Calculated properties

HfO2 (Pca21), Si on Hf's site next to Ti on Hf's site, charge +1, spin 1/2, about C1 symmetry, nucleus: Ti with 6 O at 1.84 to 2.24 Å, part of the defect, 5.13 Å from the atom with the most spin / PBEsol on HSE06 geometries (remark: a lower, rearranged state exists; the electron may be partly the host's own) / net spin on the atom (in its Voronoi cell) 0.000 electrons